Simulation summary

| Crystal | Case | Method | Remark | Core-level Zn 2p3/2 binding-energy shift (relative to the substrate's own line) [eV] |
|---|---|---|---|---|
| hydroxylated wurtzite ZnO(0001) surface with 5.6 OH per nm² in bridge sites | surface Zn atom (bonded to 3 O, and to Cl of the adsorbate; 1.3 Å below the adsorbate-free surface's top heavy atom) beside reacted AlMe2Cl (split into C2H6Al (on O) and Cl (on Zn)), at a coverage of 0.92/nm² | PBEsol ΔSCF on r2SCAN+rVV10 geometries | its lab check passed, but had no case like this; the slab has an unscreened polarization field; the slab's own field lowers the top's lines by roughly 0.2 eV against the substrate's; other products may be lower | 0.37 |